Calculated properties

DFT-r2SCAN gives an In atom (bonded to 5 O; to 6 O without the defect; 2.17 Å from the defect) at an O vacancy (charge +2; the missing O was bonded to 2 In and 1 Zn; nearest metals In at 2.2 Å, In at 2.3 Å, Zn at 2.5 Å, Zn at 2.9 Å and Ga at 3.5 Å) in amorphous oxide with a metal composition of In:Ga:Zn = 2:1:2 (remark: not checked against measurements; a learned potential made the glass; without the cell's charged background, about 0.2 eV higher per unit of positive charge; with the core hole its sign may differ) an initial-state indium 1s core-electron binding energy minus its mean value in the film without defects of 0.42 eV and an In 1s binding energy shift in the initial-state approximation, relative to the same atom without the defect of 0.99 eV. DFT-HSE06 predicts that the fluorine–iron complex (FO–FeGa) in β-Ga2O3 (space group No. 12) (lowest-energy configuration for each charge state) (remark: not checked against measurements) has an Ω_rel for q = +1 with EF at the valence-band maximum of 3.2 Å³ and a V_rel (q = +1, EF = CBM) of 10.6 Å³. r2SCAN+rVV10 predicts that CHF3 adsorbed at the a-HfO2 surface with an F density of 6.7 per nm² (molecularly adsorbed at 0.84 per nm²) (remark: one small patch, and a learned potential made the glass; the surface is metastable, as it has a lower form) has a shortest interfacial F-Hf bond, adsorbate F to substrate Hf of 2.52 Å, a largest Δr(C–F) upon adsorption of 0.043 Å and a largest Δr(C–H) upon adsorption of -0.003 Å. PBEsol with spin-orbit coupling gives an SnS-type monolayer of GeTe (relaxed from a polar start) (remark: not checked against measurements) an E_VBM − E_vac,above at k = 0.74·ΓX of -4.066 eV and a conduction band minimum at 0.84 of the way along Γ–Y relative to the top vacuum level of -3.484 eV. rev-vdW-DF2 gives an interstitial nitrogen impurity just beneath the (100) face of copper (N coverage 5.1 atoms/nm² (3 per cell), most weakly bound atom at its most stable subsurface site within 2.15 Å of the surface, the rest staying adsorbed) a lowest of the three N normal-mode frequencies in a rigid host of 362 cm⁻¹, a median of the three nitrogen vibration frequencies in the rigid-lattice approximation of 445 cm⁻¹ and a N vib. freq. (fixed host, max. of 3 modes) of 608 cm⁻¹. HSE06 on r2SCAN geometries gives an O atom (bonded to 3 Ga; 3.19 Å from the defect) at an O vacancy with two H 4.0 and 5.8 Å away (charge +2; as one H on metal and a hydroxyl; the missing O was bonded to 3 Ga; the metals nearest to the vacant site are Ga at 2.1 Å, Ga at 2.2 Å, Ga at 2.6 Å, Ga at 2.8 Å and Ga at 3.0 Å) in amorphous oxide of In and Ga in the atomic ratio 1:5 (remark: such values missed their lab check; a learned potential made the glass; includes a lasting rearrangement of the glass) a ¹⁷O NMR quadrupolar coupling parameter C_Q of 6.68 MHz. DFT-r2SCAN gives Ga,P co-doped antipolar orthorhombic Pbca Hf0.5Zr0.5O2 with 6.25% Ga and 6.25% P on the cation sites (σ = 0, single SQS configuration, Hf14Zr14Ga2P2O64) (remark: not checked against measurements) a smallest of the three pseudocubic lattice parameters of 5.043 Å, an intermediate pseudocubic lattice constant of 5.093 Å and a maximum pseudocubic lattice parameter of 5.191 Å. ωB97M-V//ωB97X-D3(BJ) gives the reactant complex of the gas-phase ligand exchange SiH2ClCH3 + AlH3 → SiH3Cl + AlH2(CH3) (singlet) (remark: not checked against measurements) a H_rel (298 K, separated reactants as zero) of -38.5 kJ mol⁻¹. DFT-r2SCAN predicts that an O atom (neighbours Ga at 1.89 Å (which has 4 O), Ga at 1.93 Å (5 O), In at 2.23 Å (6 O), In at 2.51 Å (5 O); 3.37 Å from the defect) at an O vacancy holding one H (charge +1; as H on metal; the missing O was bonded to 1 In, 1 Ga and 2 Zn; nearest metals Zn at 1.9 Å, Zn at 2.0 Å, Ga at 2.1 Å, In at 2.4 Å and In at 3.3 Å) in amorphous oxide with a metal composition of In:Ga:Zn = 2:3:1 (remark: not checked against measurements; a learned potential made the glass; without the cell's charged background, about 0.2 eV higher per unit of positive charge; with the core hole its sign may differ) has an initial-state oxygen 1s core-electron binding energy minus its mean value in the film without defects of 0.54 eV and an O 1s binding energy shift in the initial-state approximation, relative to the same atom without the defect of -0.28 eV. r2SCAN with semicore states predicts that an O atom (bonded to 2 Ga and 1 Zn at 1.84 to 2.15 Å) in amorphous In-Ga-Zn oxide (In:Ga:Zn = 2:1:3) (defect-free, quenched sample 3) (remark: such values missed their lab check; a learned potential made the glass) has a ¹⁷O NMR quadrupolar coupling parameter C_Q of -4.30 MHz. r2SCAN-D4/SMD//B3LYP-D4 with no outer waters predicts that the aqueous equilibrium [Co(C2H3O2)(H2O)5]²⁺ + C2H3O2⁻ ⇌ [Co(C2H3O2)2(H2O)4]⁺ + H2O (ligand, in any protonation state: acetate) (remark: the same calculation in ωB97M-V/SMD missed its lab check; the method's mean absolute error on like measurements is 10.1 log units) has a base-10 logarithm of the binding constant K at 25 °C of 15.6. LAK on r2SCAN geometries gives an O atom (neighbours In at 2.09 Å (which has 5 O), In at 2.15 Å (6 O), In at 2.15 Å (6 O); 3.99 Å from the defect) at interstitial H (charge -1; as H on metal; nearest metals Ga at 1.6 Å, Ga at 2.9 Å, In at 2.9 Å, In at 3.0 Å and Ga at 3.2 Å) in amorphous oxide of In and Ga in the atomic ratio 3:1 (remark: such values missed their lab check; a learned potential made the glass; usually not the lowest form at this charge) a ¹⁷O NMR quadrupolar coupling parameter C_Q of 0.92 MHz and an asymmetry parameter of the nuclear quadrupole interaction of 0.67. ωB97X-D3(BJ) gives gaseous Fe(CO)3(PF3)⁺ (doublet, cation of: tricarbonyl(trifluorophosphine)iron) (remark: a ground state's spin is unsure) a centre-to-ligand Fe–C distance of 1.887 Å, a Fe–P distance of 2.219 Å, a minimum C-Fe-C angle of 90 deg, a maximum C–Fe–C valence angle of 179 deg, a smallest C–Fe–P bond angle of 90 deg and a maximum C–Fe–P valence angle of 179 deg. ωB97M-V//ωB97X-D3(BJ) predicts that gaseous Mo(CH3CH2O)Cl4 has a spin multiplicity of the ground state of 2. DD-RSH-CAM predicts that arsenic substituting for silicon (AsSi) in ordered Ge0.25Si0.75 (space group No. 115) (ordered alloy, 2g site coordinated by 2 Si and 2 Ge, mean distance 2.38 Å) (remark: a less sure level; may be too deep; this method missed its lab check) has an E_CBM - E(0/+) of 0.13 eV. ωB97M-V//r2SCAN+rVV10 gives the ligand transfer F* + Si(CH3)3(NMe2) → NMe2* + SiF(CH3)3, which hands NMe2 to a top Al atom (originally bonded to 5 F) on alpha-AlF3 (01-12), 5-fold coordinated site (A = 1.92 nm² per surface cell) (remark: r2SCAN+rVV10 missed its lab check on barriers; the product has a lower form) an effective barrier including desorption, defined as the largest rise from any state to a later state of 2.59 eV. DD-PBE0 on HSE06 geometries gives the fluorine–germanium complex (FO–GeZr) in m-O2Zr (charge 0, spin 1/2, on the O site with 3 Zr at a mean 2.09 Å, about C1 symmetry, nucleus: Zr with 7 O at 2.06 to 2.28 Å, 3.74 Å from the atom with the most spin) (remark: this charge is never the stable one) a quadrupole interaction constant eQV_zz/h for zirconium-91 of -20.9 MHz and a site spin magnetisation (Voronoi-cell integration) of 0.004 electrons. HSE06-D3(BJ)//r2SCAN+rVV10 with a ωB97M-V cluster correction predicts that the reaction O-SiH2(NHtBu)* + HCOOH → O-SiH2(O2CH)* + tBuNH2 (co-reactant's ligand exchange; following O-H* + SiH2(NHtBu)2 → O-SiH2(NHtBu)* + tBuNH2; the grafted Si is bonded to one O of the surface) on hydroxylated α-cristobalite SiO2(101) (single silanols, 4.9 OH/nm²) (lateral cell size 1.63 nm²) (remark: r2SCAN+rVV10 missed its lab check on barriers; a barrierless path may exist; a higher saddle may lie on the way; a lower path may exist; the by-product is still bonded; the saddle covers only a later part of the step; the saddle covers only part of the step) has a reverse activation energy relative to the adsorbed products of 0.02 eV. DFT-r2SCAN predicts that an In atom (bonded to 6 O; 3.83 Å from the defect) at an O vacancy holding one H (charge -1; as H on metal; the missing O was bonded to 2 In, 1 Ga and 1 Zn; nearest metals Zn at 2.0 Å, In at 2.2 Å, In at 2.3 Å, Ga at 2.5 Å and Ga at 3.3 Å) in amorphous In-Ga-Zn oxide (In:Ga:Zn = 4:1:1) (remark: not checked against measurements; a learned potential made the glass; it may ionize in a larger cell; metals trap two of the electrons, and in HSE06 such forms are almost never as stable as charge +1; without the cell's charged background, about 0.2 eV higher per unit of positive charge; with the core hole its sign may differ) has an initial-state indium 1s core-electron binding energy minus its mean value in the film without defects of 0.51 eV and an In 1s binding energy shift in the initial-state approximation, relative to the same atom without the defect of 0.00 eV. RPBE//r2SCAN+rVV10 gives the etch step *ZnF + HF(g) → *ZnF-F + H (on 1 O), where F is shared with Zn and Zn (HF splitting its H-F bond) on wurtzite ZnO(10-10), fluorinated, F coverage 11.9 nm⁻² (Zn site with starting neighbours O 1.88 Å, O 1.93 Å, O 1.99 Å, F 2.05 Å, cell area 1.34 nm²) (remark: not checked against measurements; a higher saddle may lie on the way; the saddle covers only a later part of the step; the surface is metastable, as it has a lower form) a barrier height above the first point on the reaction path of 0.14 eV, a transition-state energy relative to the separated reactants of -0.27 eV and an overall activation barrier ΔE‡ (largest uphill difference between any state and a subsequent one) of 0.30 eV. r2SCAN+rVV10//rev-vdW-DF2 predicts that the reaction Cu(Me-amd)* → Cu* + Me-amd* on Al-terminated θ-CuAl2(001) precovered with 6.2 C2H5 per nm² (1.46 nm² cell, Me-amd: N,N'-dimethylacetamidinate) (remark: the same calculation in rev-vdW-DF2 missed its lab check on clean surfaces' barriers; the surface itself rearranges; the layer rearranges into a higher form than its reference, and a lower one may exist; the layer has a lower arrangement that the search missed; the barrier may be far too high, as the path may not begin at the reactant's lowest pose; the saddle has no imaginary mode on a rigid slab) has a transition-state energy relative to the adsorbed reactant of 0.42 eV. r2SCAN on r2SCAN+rVV10 geometries gives a surface O atom (bonded to 2 Al, and to In of the adsorbate; 0.1 Å above the adsorbate-free surface's top heavy atom) beside reacted InMe3 (split into C2H6In (on O) and CH3 (on Al)) on clean amorphous Al2O3 (adsorbate coverage of 0.90 per nm²) (remark: one small patch, and a learned potential made the glass; other products may be lower) a Q_Bader of O (ground state) of -1.57 e and a final-state partial charge on O from Bader analysis, including the charge of the core hole of -0.91 e. r2SCAN+rVV10 predicts that a shorted MIM structure with TiC(001) plates and a (001)-oriented P4mm PbZr0.5Ti0.5O3 insulator (17 cation planes thick, ending in (Zr,Ti)O2, ordered alloy, rock-salt TiC strained to fit the film, abrupt single-domain model) (remark: this method missed its lab check; the electrode is strained by up to 7.7%; carriers spilled into the film in r2SCAN+rVV10, so barriers and fields reflect a pinned band edge, not the interface; includes any change in the interface's bonding) has an electron barrier change ΔΦn upon polarization switching (away from the electrode minus toward it) of 1.27 eV and an effective interfacial screening length of 0.076 Å. CCSD(T)//ωB97X-D3(BJ) predicts that the gas-phase dissociative electron attachment e⁻ + AlCl2(dmp) → AlCl(dmp) + Cl⁻ (dmp: 3-dimethylaminopropyl) (remark: not checked against measurements) has a thermodynamic energy threshold E_thr at 0 K of 1.90 eV. PBEsol on r2SCAN geometries gives an Au dopant on a N site in V₂N (vanadium nitride) (space group P3̄1m) (energetically preferred site among the inequivalent ones) (remark: not checked against measurements) a dissolution energy of Au with bulk Au and N2 as reference states of 8.28 eV. r2SCAN+rVV10 predicts that a shorted capacitor of polar (Pca21) Hf0.5Zr0.5O2 (001) between Mo(110) electrodes (8 cation planes thick, ordered alloy, bcc Mo strained to fit the film, abrupt single-domain model, polarization counted from cubic fluorite, polarized from bottom to top, with one added H atom between cation planes 5 and 6 from the bottom, one per 79 Å², neutral cell, planes counted from the interface that the polarization points away from) (remark: not checked against measurements) has a Fermi-level-referenced band shift from the defect at cation plane 1 of -0.06 eV, a Fermi-level-referenced band shift from the defect at cation plane 2 of -0.14 eV, a Fermi-level-referenced band shift from the defect at cation plane 3 of -0.21 eV, a Fermi-level-referenced band shift from the defect at cation plane 4 of -0.29 eV, a Fermi-level-referenced band shift from the defect at cation plane 5 of -0.36 eV and a Fermi-level-referenced band shift from the defect at cation plane 6 of -0.24 eV. HSE06 on r2SCAN geometries predicts that an In atom (bonded to 5 O; to 6 O without the defect; 3.57 Å from the defect) at interstitial H (charge -1; as H on metal; nearest metals Zn at 1.6 Å, Zn at 1.7 Å, Zn at 3.2 Å, Zn at 3.2 Å and Zn at 3.2 Å) in amorphous In-Zn oxide (In:Zn = 1:2) (remark: such values missed their lab check, which had only other elements; a learned potential made the glass; usually not the lowest form at this charge; the sign means little, as η is near 1) has a nuclear quadrupole interaction constant C_Q(¹¹⁵In) of -226 MHz. harmonic transition-state theory on RPBE//rev-vdW-DF2 gives Ru(trimethylenemethane)(CO)3* → Ru(CO)3* + trimethylenemethane* on Ru(10-15) precovered with 8.9 O per nm² (1.69 nm² cell, tmm: trimethylenemethane) (remark: the layer has a lower arrangement that the search missed; the layer rearranges into a higher form than its reference, and a lower one may exist; the search may have missed a lower arrangement of the layer; may be too fast, as any rise to the separated fragments isn't counted) a base-10 logarithm of the reaction probability per incident gas molecule at 300 °C, if not blocked by the layer of -13.4. optB88-vdW//rev-vdW-DF2 gives the reaction Mo(N(CH3)2)4(g) + 4 N2H4(g) → Mo(s) + 8 HCN(g) + 16 H2(g) + 2 N2(g) (remark: this method missed its lab check, putting depositions too far uphill) a reaction energy (electronic) of 11.50 eV, a free energy change of the reaction at 200 °C, 1 bar of each gas of -6.00 eV, a free energy change of the reaction at 300 °C, 1 bar of each gas of -8.81 eV and a free energy change of the reaction at 400 °C, 1 bar of each gas of -11.66 eV. r2SCAN+rVV10 predicts that free-standing TiO2 in the rutile structure (P42/mnm, (110) slab, thickness = 6 cation layers) (2×1 cell, bare, 1 La_Ti + 1 H_i per 38 Å² cell, dopants in the outermost cation layer) (remark: this method missed its lab check) has an E_seg vs. slab center (negative favors segregation) of -1.962 eV per La. r2SCAN with HSE06 band edges gives interstitial Pd in InAl7N8 (space group Cm) (an ordered alloy) (remark: a lower state may be missing; such peaks were too low in GaN) an Eem (radiative e⁻ capture, initial charge +1) of 2.02 eV. PBEsol on HSE06 geometries predicts that the nitrogen–silicon complex (NO–SiHf) in ordered Hf0.5Zr0.5O2 (space group No. 7) (polar orthorhombic phase, Hf and Zr in alternate (001) planes, charge 0, spin 1/2, on the O site with 2 Hf and 1 Zr at a mean 2.11 Å, about C1 symmetry, nucleus: O with 2 Zr at 2.01 to 2.15 Å and 1 Hf at 2.17 Å, 2.91 Å from the atom with the most spin) (remark: this charge is never the stable one) has a ¹⁷O isotropic hyperfine coupling constant of -5.57 MHz, an A_dip(¹⁷O) (A∥ = A_iso + 2A_dip) of -3.11 MHz and a site spin magnetisation (Voronoi-cell integration) of 0.018 electrons.